Simulation summary

Experiment gives BaO (Fm-3m) a formation enthalpy of -553.5 kJ/mol. When B1 barium oxide is calculated with DFT-r2SCAN, the energy of formation is -2.76 eV per atom.
We ran DFT-r2SCAN on MgIn10Se10S6 (R-3m) and found that its electronic permittivity by r2SCAN is 8.07.